Computed values

a (110)-oriented K2MnH6 surface (No. 225) (11.4 Å thick film) was studied in r2SCAN+rVV10, where its ionization potential equals 6.03 eV.